Calculations on Ta3B2 (P4/mbm) (r2SCAN lattice parameters and atomic positions) with HSE06 + Boltzmann transport with a constant mean free path (remark: the same calculation in r2SCAN missed its lab check) yield an apparent carrier density from the size of the mean Hall coefficient at 295 K of 2.12 ×10²² cm⁻³ and a Hall mobility at 295 K per nm of mean free path of 1.88 cm²/(V s). Calculations on ScAu4 (I4/m) (r2SCAN lattice parameters and atomic positions) with HSE06 + Boltzmann transport with a constant mean free path (remark: the same calculation in r2SCAN missed its lab check) yield an apparent carrier density from the size of the mean Hall coefficient at 295 K of 2.47 ×10²² cm⁻³ and a Hall mobility at 295 K per nm of mean free path of 1.53 cm²/(V s). With r²SCAN + Boltzmann transport with a constant mean free path, we obtain for Ca3Cu2Al7 (R-3m) (r2SCAN structure) (remark: this method missed its lab check; the bands' parts of the mean Hall coefficient nearly cancel, so unequal scattering could change even its sign) an apparent carrier density from the size of the mean Hall coefficient at 295 K of 3.81 ×10²² cm⁻³ and a Hall mobility at 295 K per nm of mean free path of 1.03 cm²/(V s). Calculations on orthorhombic Ta2NiSe5 (r²SCAN geometry, a < b < c setting) with r²SCAN + SOC + Boltzmann transport with a constant mean free path (remark: the same calculation in r2SCAN missed its lab check; without dispersion, so weakly bound layers or chains may lie too far apart; the mean Hall coefficient's sign depends on the scattering that is assumed; so anisotropic that a polycrystal's value can lie far from the mean) yield an apparent carrier density from the size of the mean Hall coefficient at 295 K of 0.282 ×10²² cm⁻³ and a Hall mobility at 295 K per nm of mean free path of 1.77 cm²/(V s). Calculations on Ti3Ni4 (R-3) (r2SCAN lattice parameters and atomic positions) with r²SCAN + Boltzmann transport with a constant mean free path (remark: this method missed its lab check) yield an apparent carrier density from the size of the mean Hall coefficient at 295 K of 2.51 ×10²² cm⁻³ and a Hall mobility at 295 K per nm of mean free path of 1.45 cm²/(V s). Calculations on C15 Au2Pb (r2SCAN lattice parameters and atomic positions) with HSE06 + Boltzmann transport with a constant mean free path (remark: the same calculation in r2SCAN missed its lab check) yield an apparent carrier density from the size of the mean Hall coefficient at 295 K of 0.462 ×10²² cm⁻³ and a Hall mobility at 295 K per nm of mean free path of 4.78 cm²/(V s). With HSE06 + Boltzmann transport with a constant mean free path, we obtain for La3In4Ge (I4/mcm) (r2SCAN structure) (remark: the same calculation in r2SCAN missed its lab check; the mean Hall coefficient's sign depends on the scattering that is assumed) an apparent carrier density from the size of the mean Hall coefficient at 295 K of 13.3 ×10²² cm⁻³ and a Hall mobility at 295 K per nm of mean free path of 0.157 cm²/(V s). With r²SCAN + Boltzmann transport with a constant mean free path, we obtain for half-Heusler NiZnSb (r2SCAN lattice parameters and atomic positions) (remark: this method missed its lab check) an apparent carrier density from the size of the mean Hall coefficient at 295 K of 3.31 ×10²² cm⁻³ and a Hall mobility at 295 K per nm of mean free path of 1.91 cm²/(V s). Calculations on Pd5CdAs (P4/mmm) (r2SCAN lattice parameters and atomic positions) with PBEsol + Boltzmann transport with a constant mean free path (remark: the same calculation in r2SCAN missed its lab check) yield an apparent carrier density from the size of the mean Hall coefficient at 295 K of 2.70 ×10²² cm⁻³ and a Hall mobility at 295 K per nm of mean free path of 1.56 cm²/(V s). Calculations on Ba5Al5Sn (P-6m2) (r2SCAN lattice parameters and atomic positions) with r²SCAN + SOC + Boltzmann transport with a constant mean free path (remark: the same calculation in r2SCAN missed its lab check) yield an apparent carrier density from the size of the mean Hall coefficient at 295 K of 1.06 ×10²² cm⁻³ and a Hall mobility at 295 K per nm of mean free path of 1.24 cm²/(V s). Calculations on Mg2Pb (Pnma) (r2SCAN structure, axes b < a < c) with r²SCAN + SOC + Boltzmann transport with a constant mean free path (remark: the same calculation in r2SCAN missed its lab check) yield an apparent carrier density from the size of the mean Hall coefficient at 295 K of 0.837 ×10²² cm⁻³ and a Hall mobility at 295 K per nm of mean free path of 2.41 cm²/(V s). With HSE06 + Boltzmann transport with a constant mean free path, we obtain for La4Rh3 (I-43d) (r2SCAN lattice parameters and atomic positions) (remark: the same calculation in r2SCAN missed its lab check) an apparent carrier density from the size of the mean Hall coefficient at 295 K of 3.91 ×10²² cm⁻³ and a Hall mobility at 295 K per nm of mean free path of 0.629 cm²/(V s). With LAK + Boltzmann transport with a constant mean free path, we obtain for half-Heusler MgNiBi (r2SCAN lattice parameters and atomic positions) (remark: the same calculation in r2SCAN missed its lab check) an apparent carrier density from the size of the mean Hall coefficient at 295 K of 2.87 ×10²² cm⁻³ and a Hall mobility at 295 K per nm of mean free path of 1.94 cm²/(V s). Calculations on Y4Co3Ga16 (P4/mmm) (r2SCAN lattice parameters and atomic positions) with LAK + Boltzmann transport with a constant mean free path (remark: the same calculation in r2SCAN missed its lab check; so anisotropic that a polycrystal's value can lie far from the mean) yield an apparent carrier density from the size of the mean Hall coefficient at 295 K of 0.492 ×10²² cm⁻³ and a Hall mobility at 295 K per nm of mean free path of 3.17 cm²/(V s). Calculations on Lu3Ni8Al (P6_3/mmc) (r2SCAN lattice parameters and atomic positions) with PBEsol + Boltzmann transport with a constant mean free path (remark: the same calculation in r2SCAN missed its lab check) yield an apparent carrier density from the size of the mean Hall coefficient at 295 K of 1.66 ×10²² cm⁻³ and a Hall mobility at 295 K per nm of mean free path of 1.90 cm²/(V s). With PBEsol + Boltzmann transport with a constant mean free path, we obtain for YRh2Ge2 (I4/mmm) (r2SCAN lattice parameters and atomic positions) (remark: the same calculation in r2SCAN missed its lab check) an apparent carrier density from the size of the mean Hall coefficient at 295 K of 2.73 ×10²² cm⁻³ and a Hall mobility at 295 K per nm of mean free path of 1.45 cm²/(V s). Calculations on epsilon-TiH2 (I4/mmm) (r2SCAN lattice parameters and atomic positions) with HSE06 + Boltzmann transport with a constant mean free path (remark: the same calculation in r2SCAN missed its lab check) yield an apparent carrier density from the size of the mean Hall coefficient at 295 K of 1.95 ×10²² cm⁻³ and a Hall mobility at 295 K per nm of mean free path of 1.96 cm²/(V s). With r²SCAN + SOC + Boltzmann transport with a constant mean free path, we obtain for Li2AgGe (R-3m) (r2SCAN lattice parameters and atomic positions) (remark: the same calculation in r2SCAN missed its lab check; so anisotropic that a polycrystal's value can lie far from the mean) an apparent carrier density from the size of the mean Hall coefficient at 295 K of 1.46 ×10²² cm⁻³ and a Hall mobility at 295 K per nm of mean free path of 1.86 cm²/(V s). Calculations on Zr5CuSb3 (P6_3/mcm) (r2SCAN lattice parameters and atomic positions) with r²SCAN + SOC + Boltzmann transport with a constant mean free path (remark: the same calculation in r2SCAN missed its lab check; so anisotropic that a polycrystal's value can lie far from the mean) yield an apparent carrier density from the size of the mean Hall coefficient at 295 K of 1.32 ×10²² cm⁻³ and a Hall mobility at 295 K per nm of mean free path of 1.97 cm²/(V s). With PBEsol + Boltzmann transport with a constant mean free path, we obtain for CuAu-type LiBi (r2SCAN lattice parameters and atomic positions) (remark: the same calculation in r2SCAN missed its lab check; so anisotropic that a polycrystal's value can lie far from the mean) an apparent carrier density from the size of the mean Hall coefficient at 295 K of 8.01 ×10²² cm⁻³ and a Hall mobility at 295 K per nm of mean free path of 0.762 cm²/(V s). With HSE06 + Boltzmann transport with a constant mean free path, we obtain for LaRhGe2 (Cmcm) (r2SCAN-optimized geometry with lattice parameters c < a < b) (remark: the same calculation in r2SCAN missed its lab check; so anisotropic that a polycrystal's value can lie far from the mean) an apparent carrier density from the size of the mean Hall coefficient at 295 K of 3.32 ×10²² cm⁻³ and a Hall mobility at 295 K per nm of mean free path of 1.26 cm²/(V s). With r²SCAN + SOC + Boltzmann transport with a constant mean free path, we obtain for SrNiGe2 (Cmcm) (r2SCAN-optimized geometry with lattice parameters c < a < b) (remark: the same calculation in r2SCAN missed its lab check; so anisotropic that a polycrystal's value can lie far from the mean) an apparent carrier density from the size of the mean Hall coefficient at 295 K of 6.34 ×10²² cm⁻³ and a Hall mobility at 295 K per nm of mean free path of 0.711 cm²/(V s). Calculations on Sr3Tl5 (Cmcm) (r2SCAN-optimized geometry with lattice parameters b < a < c) with r²SCAN + Boltzmann transport with a constant mean free path (remark: this method missed its lab check) yield an apparent carrier density from the size of the mean Hall coefficient at 295 K of 2.12 ×10²² cm⁻³ and a Hall mobility at 295 K per nm of mean free path of 0.971 cm²/(V s). With r²SCAN + Boltzmann transport with a constant mean free path, we obtain for B2 PdAl (Pm-3m) (r2SCAN lattice parameters and atomic positions) (remark: this method missed its lab check) an apparent carrier density from the size of the mean Hall coefficient at 295 K of 9.46 ×10²² cm⁻³ and a Hall mobility at 295 K per nm of mean free path of 0.813 cm²/(V s). Calculations on Ru2Si (Pnma) (r2SCAN-optimized geometry with lattice parameters b < a < c) with HSE06 + Boltzmann transport with a constant mean free path (remark: the same calculation in r2SCAN missed its lab check) yield an apparent carrier density from the size of the mean Hall coefficient at 295 K of 8.99 ×10²² cm⁻³ and a Hall mobility at 295 K per nm of mean free path of 0.544 cm²/(V s). With PBEsol + Boltzmann transport with a constant mean free path, we obtain for YBi2Cu2O4Se2 (I4/mmm) (r2SCAN structure) (remark: the same calculation in r2SCAN missed its lab check; so anisotropic that a polycrystal's value can lie far from the mean) an apparent carrier density from the size of the mean Hall coefficient at 295 K of 0.727 ×10²² cm⁻³ and a Hall mobility at 295 K per nm of mean free path of 1.87 cm²/(V s). With PBEsol + Boltzmann transport with a constant mean free path, we obtain for ZrB12 (Fm-3m) (r2SCAN lattice parameters and atomic positions) (remark: the same calculation in r2SCAN missed its lab check) an apparent carrier density from the size of the mean Hall coefficient at 295 K of 2.71 ×10²² cm⁻³ and a Hall mobility at 295 K per nm of mean free path of 1.76 cm²/(V s). With LAK + Boltzmann transport with a constant mean free path, we obtain for La3Tl5 (Cmcm) (r2SCAN-optimized geometry with lattice parameters b < a < c) (remark: the same calculation in r2SCAN missed its lab check) an apparent carrier density from the size of the mean Hall coefficient at 295 K of 1.82 ×10²² cm⁻³ and a Hall mobility at 295 K per nm of mean free path of 1.08 cm²/(V s). With r²SCAN + Boltzmann transport with a constant mean free path, we obtain for Ta6Zn7 (R-3m) (r2SCAN lattice parameters and atomic positions) (remark: this method missed its lab check) an apparent carrier density from the size of the mean Hall coefficient at 295 K of 0.622 ×10²² cm⁻³ and a Hall mobility at 295 K per nm of mean free path of 3.33 cm²/(V s). With PBEsol + Boltzmann transport with a constant mean free path, we obtain for CaAuBi (F-43m) (r2SCAN lattice parameters and atomic positions) (remark: the same calculation in r2SCAN missed its lab check; without dispersion, so weakly bound layers or chains may lie too far apart) an apparent carrier density from the size of the mean Hall coefficient at 295 K of 0.176 ×10²² cm⁻³ and a Hall mobility at 295 K per nm of mean free path of 5.42 cm²/(V s). With r²SCAN + Boltzmann transport with a constant mean free path, we obtain for β-NbPd3 (r2SCAN-optimized geometry with lattice parameters c < a < b) (remark: this method missed its lab check; the bands' parts of the mean Hall coefficient nearly cancel, so unequal scattering could change even its sign; so anisotropic that a polycrystal's value can lie far from the mean) an apparent carrier density from the size of the mean Hall coefficient at 295 K of 4.17 ×10²² cm⁻³ and a Hall mobility at 295 K per nm of mean free path of 0.749 cm²/(V s). Calculations on Re3B (Cmcm) (r2SCAN-relaxed structure, a < c < b) with r²SCAN + SOC + Boltzmann transport with a constant mean free path (remark: the same calculation in r2SCAN missed its lab check; so anisotropic that a polycrystal's value can lie far from the mean) yield an apparent carrier density from the size of the mean Hall coefficient at 295 K of 7.25 ×10²² cm⁻³ and a Hall mobility at 295 K per nm of mean free path of 0.833 cm²/(V s).